Formula	Symmetry	Functional	Result
monoclinic Al2Se5	C2/m	rev-vdW-DF2	volume 24.8 Å³/atom
rhombohedral V3MoO6	R3	Meep, on r2SCAN+U with the gap of HSE06	wire-grid polarisation extinction ratio for 365 nm light 7.6 dB; TM transmittance of the wire-grid polarizer at 365 nm 80 %